DFT results

Zr3C2Te in R3m, no. 160
functional: DFT-r2SCAN
formation energy: -1.00 eV/atom

K3C6O2N8H in C2/c, no. 15
functional: DFT-HSE06
calculated least direct gap: 4.15 eV